First-principles data

At the r2SCAN+U level, Ni2PtNpO8 in Cmmm shows a magnetic moment on the nickel atom of 1.56 μ_B, a magnetic moment on the platinum atom of 0.12 μ_B and a magnetic moment on the neptunium atom of 1.07 μ_B.
At the r2SCAN+rVV10 level, TlSn$_{2}$Cl$_{5}$ in No. 140 shows an atomic volume of 27.1 Å³ per atom.
At the hybrid DFT (HSE06) level, ordered Ba$_{0.5}$Sr$_{0.5}$BrF in No. 99 shows a theoretical smallest direct gap of 6.09 eV, a bandgap calculated with spin–orbit coupling (SOC) of 5.90 eV and a theoretical lowest direct bandgap including spin-orbit interaction of 5.90 eV.
According to hybrid DFT (HSE06), Cs2Mo2O5(HAsO4)2·H2O in P-1 has a theoretical smallest direct gap of 5.01 eV and a bandgap calculated with spin–orbit coupling (SOC) of 5.00 eV.
According to DFT (r2SCAN), VMnNi$_{6}$ in No. 123 has an Im ε$_{inter}$ at ħω = 3 eV of 17 and an Im ε$_{inter}$ at ħω = 5 eV of 5.7.
According to DFT (r2SCAN), Au2Al2Se3S in C2 has an elastic stiffness C44 of 15.5 GPa, an elastic stiffness C55 of 9.5 GPa, an elastic stiffness C66 of 32.4 GPa, an elastic stiffness C15 of -1.7 GPa, an elastic stiffness C25 of 7.0 GPa and an elastic stiffness C35 of 3.2 GPa.
At the DFT (r2SCAN) level, YNiSiN in No. 129 shows a bulk modulus of 163 GPa.
According to DFT (r2SCAN), Hf$_{2}$TiPdN in No. 123 has a ρλ along the worst axis of 20.7 ×10⁻¹⁶ Ω m².
According to DFT (r2SCAN), ScMgZnAl in No. 216 has a R at λ = 450 nm of 55 %, a R at λ = 550 nm of 50 %, a R at λ = 633 nm of 46 % and a R at λ = 650 nm of 48 %.
According to DFT (r2SCAN), trigonal Nb2GdK2RbO8 in P-3m1 has a N$_{V}$ (300 K) of 1.3e+21 cm⁻³, a splitting between the top valence band and the next same-spin band of 0.00 eV and a ΔE to VB top of opposite spin of 0.00 eV.
According to DFT (r2SCAN), LaY$_{3}$ in No. 187 has an atomic volume of 34.9 Å³ per atom.
According to r2SCAN+rVV10, C$_{12}$H$_{12}$IN$_{3}$O in No. 2 has an atomic volume of 10.1 Å³ per atom.